Simulation summary

## monoclinic HfO2 (space group P2_1/c), interstitial W, charge +1, spin 1/2, about C1 symmetry, nucleus: O with 1 W at 2.10 Å and 3 Hf at 2.10 to 2.19 Å, 2.1 Å from the atom with the most spin, mean of 2 alike
PBEsol on HSE06 geometries results
¹⁷O A_iso: -0.14 MHz
¹⁷O anisotropic HFCC A_aniso (A∥ = A_iso + 2A_aniso): -3.43 MHz
¹⁷O quadrupole coupling constant: -2.63 MHz
net unpaired spin inside the atomic Voronoi polyhedron: 0.032 electrons

## InGaZnO4 (space group P2/m), complex formed by interstitial H and a missing Ga atom, Ga and Zn ordered in rows, charge -1, spin 1/2, about C1 symmetry, nucleus: O with 2 Ga at 1.89 to 2.18 Å and 2 Zn at 1.98 to 1.99 Å, 2.55 Å from the atom with the most spin
HSE06 results
remark: this charge is never the stable one
¹⁷O A_iso: -24.0 MHz
¹⁷O anisotropic HFCC A_aniso (A∥ = A_iso + 2A_aniso): -15.6 MHz
net unpaired spin inside the atomic Voronoi polyhedron: 0.088 electrons
N_s↑ − N_s↓ in the atom's PAW sphere: 0.004 electrons
net p-electron spin within the atom's projector augmented-wave sphere: 0.080 electrons

## α-Al2O3 (space group R-3c), complex formed by interstitial H and substitutional F on the O site, charge -1, spin 1/2, about C1 symmetry, nucleus: O with 4 Al at 1.84 to 2.13 Å, 2.13 Å from the atom with the most spin
HSE06 results
remark: this charge is never the stable one
¹⁷O A_iso: -80.5 MHz
¹⁷O anisotropic HFCC A_aniso (A∥ = A_iso + 2A_aniso): -6.11 MHz
¹⁷O quadrupole coupling constant: 2.55 MHz
EFG asymmetry parameter η: 0.69
net unpaired spin inside the atomic Voronoi polyhedron: 0.055 electrons
N_s↑ − N_s↓ in the atom's PAW sphere: 0.008 electrons

## α-quartz SiO2 (space group P3221), P on Si's site next to interstitial F, charge +1, spin 1/2, about C1 symmetry, nucleus: O with 2 Si at 1.60 to 1.63 Å, 2.41 Å from the atom with the most spin
HSE06 results
remark: HSE06, which gave the structure, may spread the hole too far
¹⁷O A_iso: -5.38 MHz
¹⁷O anisotropic HFCC A_aniso (A∥ = A_iso + 2A_aniso): -3.00 MHz
¹⁷O quadrupole coupling constant: -5.23 MHz
EFG asymmetry parameter η: 0.46
net unpaired spin inside the atomic Voronoi polyhedron: 0.014 electrons
N_s↑ − N_s↓ in the atom's PAW sphere: 0.001 electrons

## monoclinic ZrO2 (space group P21/c), La on Zr's site, charge +2, spin 3/2, about C1 symmetry, nucleus: O with 1 O at 2.10 Å and 4 Zr at 2.22 to 2.45 Å, 7.07 Å from the atom with the most spin
PBEsol on HSE06 geometries results
remark: a lower, rearranged state exists
¹⁷O A_iso: -17.0 MHz
¹⁷O anisotropic HFCC A_aniso (A∥ = A_iso + 2A_aniso): -20.4 MHz
¹⁷O quadrupole coupling constant: -5.79 MHz
net unpaired spin inside the atomic Voronoi polyhedron: 0.394 electrons